Calculated properties

r2SCAN+rVV10 predicts that a single Sb adatom on bare α-Al2O3(0001) has a distance to the nearest O atom (at the easiest hop's saddle) of 2.51 Å, a height above the clean surface's outermost atom (at the easiest hop's saddle) of 2.05 Å, a Bader charge (at the easiest hop's saddle) of -0.02 e and a magnitude of its Hirshfeld spin moment (at the easiest hop's saddle) of 0.81 μB.

r2SCAN+rVV10 predicts that a single Cr adatom on TiN(111) with 1 ML of O occupying the sites of the next N layer (remark: an idealized termination) has a distance to the nearest O atom (at the easiest hop's saddle) of 2.01 Å, a height above the clean surface's outermost atom (at the easiest hop's saddle) of 1.48 Å, a Bader charge (at the easiest hop's saddle) of 1.11 e and a magnitude of its Hirshfeld spin moment (at the easiest hop's saddle) of 4.32 μB.